DFT results

Q: What does r²SCAN+rVV10 give for a single nickel atom on the (100) face of tungsten (remark: the slab's magnetism may be an artefact)?
A: The nearest-neighbor W distance at the saddle point of the minimum-barrier hop is 2.38 angstrom, the zTS − z_top(clean) for the lowest-barrier hop is 1.78 angstrom, the Bader charge at the saddle point of the lowest-barrier hop is -0.39 e and the adatom spin moment magnitude (Hirshfeld) at the lowest-barrier hopping saddle point is 0.03 μB.

Task: estimate the rev-vdW-DF2 result for a single N atom adsorbed on the bare (001) surface of W2N in the tetragonal β-Mo2N structure (remark: the surface is metastable, as it has a lower form).
Answer: nearest-neighbor W distance at the saddle point of the minimum-barrier hop 1.74 angstrom, zTS − z_top(clean) for the lowest-barrier hop 1.60 angstrom, Bader charge at the saddle point of the lowest-barrier hop -0.97 e and adatom spin moment magnitude (Hirshfeld) at the lowest-barrier hopping saddle point 0.00 μB

Task: estimate the r²SCAN+rVV10 result for a single Co adatom on one layer of pseudomorphic W on Mo(110) (remark: functionals disagree on its spin; the added element's arrangement is assumed).
Answer: nearest-neighbor W distance at the saddle point of the minimum-barrier hop 2.40 angstrom, zTS − z_top(clean) for the lowest-barrier hop 1.93 angstrom, Bader charge at the saddle point of the lowest-barrier hop -0.11 e and adatom spin moment magnitude (Hirshfeld) at the lowest-barrier hopping saddle point 1.98 μB

Q: What does r²SCAN+rVV10 give for a single Cu adatom on one layer of pseudomorphic W on Ta(110) (remark: the added element's arrangement is assumed)?
A: The d_min(adatom–W) at the lowest-energy adsorption site is 2.50 angstrom, the had at the global-minimum site (zero at the clean surface's outermost atom) is 1.77 angstrom, the Bader partial charge at the energetically preferred site is -0.28 e and the adatom local spin magnetic moment, magnitude, by Hirshfeld analysis at the energetically most favourable site is 0.00 μB.

Task: estimate the r²SCAN+rVV10 result for a single Cu adatom on a clean WC(0001) slab terminated by W.
Answer: d_min(adatom–W) at the lowest-energy adsorption site 2.55 angstrom, had at the global-minimum site (zero at the clean surface's outermost atom) 1.90 angstrom, Bader partial charge at the energetically preferred site -0.23 e and adatom local spin magnetic moment, magnitude, by Hirshfeld analysis at the energetically most favourable site 0.00 μB